Calculated properties

Calculations on Al3Zn2Sn (P4/mmm) with PET-MAD-S 1.6 (machine-learned potential) yield a volume of 18 Å³/atom.